Calculated properties

V_Si plus added H close to the interface between Si4O5N2 and Si(001), d_int = 1.0 Å (in Si, from interface #1) / hybrid DFT (HSE06) (remark: one site in one model; the passivant doesn't stay bonded at the defect; the defect moves or rebonds away from this site; not checked against measurements) / energy of the passivation reaction with respect to free H2 molecules, for a Fermi level at the center of the Si bandgap (negative values exothermic): -1.12 eV
F on N's site with added H near the interface of Al2O3 on GaN(0001), 0.4 Å into the GaN from interface 1, the Ga face, (0001), of GaN against Al2O3 / hybrid DFT (HSE06) (remark: one site in one model; not checked against measurements) / reaction energy ΔE of passivation by atom exchange with H2 molecules, for a Fermi level in the middle of the GaN band gap (ΔE < 0 if exothermic): 0.31 eV
Sn on Ga's site with added H near the interface of amorphous Al2O3 on β-Ga2O3(-201), interface 1, 0.5 Å deep in β-Ga2O3 / DFT (r2SCAN) (remark: one site in one model; not checked against measurements) / passivation reaction energy (negative if exothermic) exchanging atoms with H2 molecules (Fermi level at mid-gap of β-Ga2O3): -0.55 eV
H-decorated V_N near the interface between Si3N4 and the polar GaN surfaces, 1.5 Å into amorphous Si3N4 from interface 1 (Ga face, (0001), of GaN) / hybrid DFT (HSE06) (remark: one site in one model; the defect moves or rebonds away from this site; the passivant doesn't stay bonded at the defect; not checked against measurements) / reaction energy ΔE of passivation by atom exchange with H2 molecules, for a Fermi level in the middle of the GaN band gap (ΔE < 0 if exothermic): -0.58 eV
V_In–H complex near the a-HfO2/a-In2O3 interface, within non-crystalline In2O3, 0.8 Å from interface no. 1 / HISS (remark: one site in one model; includes a wider rearrangement of the stack; not checked against measurements) / defect passivation energy, H2 molecule reference, mid-gap Fermi level of amorphous In2O3 (negative = energy released): -2.50 eV
Si dangling bond plus H, back-bonded to two Si and one O, near the interface of an Al2O3/SiO2 stack on Si(001), d = 0.6 Å into Si, interface 1: upper Si(001)/SiO2 / HISS (remark: one site in one model; a lower structure may be missing; the same calculation in HSE06 missed its lab check) / energy of the passivation reaction with respect to free H2 molecules, for a Fermi level at the center of the Si bandgap (negative values exothermic): -1.44 eV
P on Si's site with added H near the interface of SiO2 on Si0.75Ge0.25(001) strained to Si, at a depth of 3.5 Å in the Si0.75Ge0.25 from interface 1 / HISS (remark: one site in one model; the passivant doesn't stay bonded at the defect; not checked against measurements) / reaction energy ΔE of passivation by atom exchange with H2 molecules, for a Fermi level in the middle of the Si0.75Ge0.25 band gap (ΔE < 0 if exothermic): 0.92 eV
O vacancy with 2 added H atoms near the amorphous HfO2/amorphous SiO2 interface, within non-crystalline SiO2, 5.5 Å from interface no. 1 / DFT (r2SCAN) (remark: one site in one model; not checked against measurements) / defect passivation energy, H2 molecule reference, mid-gap Fermi level of amorphous HfO2 (negative = energy released): 0.20 eV
C_O + H near the interface of amorphous HfO2 on amorphous InGaZnO4, within non-crystalline InGaZnO4, 6.1 Å from interface no. 1 / HISS (remark: one site in one model; includes a wider rearrangement of the stack; an unsure charge correction; the passivant doesn't stay bonded at the defect; its depth differs with its charge; not checked against measurements) / defect passivation energy, H2 molecule reference, mid-gap Fermi level of amorphous InGaZnO4 (negative = energy released): -1.83 eV
V_O–H complex near the a-ZrO2/a-SiO2 interface, within non-crystalline ZrO2, 1.2 Å from interface no. 1 / hybrid DFT (HSE06) (remark: one site in one model; the defect moves or rebonds away from this site; a lower structure may be missing; the passivant doesn't stay bonded at the defect; includes a wider rearrangement of the stack; an unsure charge correction; its depth differs with its charge; not checked against measurements) / defect passivation energy, H2 molecule reference, mid-gap Fermi level of amorphous ZrO2 (negative = energy released): -1.12 eV
N vacancy with added H near the Si3N4/Si(001) interface, within non-crystalline Si3N4, 3.7 Å from interface no. 1 / hybrid DFT (HSE06) (remark: one site in one model; not checked against measurements) / energy of the passivation reaction with respect to free H2 molecules, for a Fermi level at the center of the Si bandgap (negative values exothermic): -0.81 eV
substitutional Al on the Si site with added H near the SiO2/4H-SiC{0001} interface, 4H-SiC(0001) Si-face/SiO2, interface no. 1, 0.6 Å on the semiconductor side / HISS (remark: one site in one model; its depth differs with its charge; not checked against measurements) / ΔE_rxn of passivation by atom exchange with molecular H2 (< 0 if exothermic, mid-gap Fermi level in 4H-SiC): -0.33 eV
Pt on Si's site with added H near the interface of SiO2 on Si(001), 3.6 Å into the Si from interface 1 / DFT (r2SCAN) (remark: one site in one model; not checked against measurements) / energy of the passivation reaction with respect to free H2 molecules, for a Fermi level at the center of the Si bandgap (negative values exothermic): 0.03 eV
3H-decorated Si vacancy near the Si2N2O/Si(001) interface, d_int = 3.5 Å (in Si, from interface #1) / HISS (remark: one site in one model; a broken-symmetry spin state; an unsure charge correction; not checked against measurements) / energy of the passivation reaction with respect to free H2 molecules, for a Fermi level at the center of the Si bandgap (negative values exothermic): -4.29 eV
O vacancy decorated with 2 H near the interface of Al2O3 on an As-terminated In0.5Ga0.5As(001) substrate, 1.0 Å from the upper As-terminated (001) face of In0.5Ga0.5As, interface 1, into amorphous Al2O3 / hybrid DFT (HSE06) (remark: one site in one model; includes a wider rearrangement of the stack; not checked against measurements) / reaction energy ΔE of passivation by atom exchange with H2 molecules, for a Fermi level in the middle of the In0.5Ga0.5As band gap (ΔE < 0 if exothermic): 0.14 eV
a Se vacancy with added 2 H near the interface of amorphous Al2O3 on monolayer WSe2, 1.6 Å into the monolayer WSe2 from interface 1 / HISS (remark: one site in one model; includes a wider rearrangement of the stack; not checked against measurements) / passivation energy relative to molecular H2, EF at mid-gap of single-layer WSe2, negative when exothermic: -1.09 eV
an O vacancy with added H near the interface of Al2SiO5 on GaN(0001), 1.1 Å into the amorphous Al2SiO5 from interface 2, the N face, (000-1), of GaN against Al2SiO5 / DFT (r2SCAN) (remark: one site in one model; a lower structure may be missing; the passivant doesn't stay bonded at the defect; includes a wider rearrangement of the stack; its depth differs with its charge; not checked against measurements) / reaction energy ΔE of passivation by atom exchange with H2 molecules, for a Fermi level in the middle of the GaN band gap (ΔE < 0 if exothermic): -1.20 eV